Mg₂WSe₅ (#3); r²SCAN+rVV10; mean atomic volume 25.6 A^3/atom